## Sr$_2$CoHfO$_6$ in P4/mmm
r2SCAN+U results
interband ε2 (0.5 eV): 5.2
interband ε2 (0.75 eV): 3.1
interband ε2 (1 eV): 1.5
interband ε2 (1.25 eV): 0.93
interband ε2 (1.5 eV): 1.9
interband ε2 (2 eV): 5.0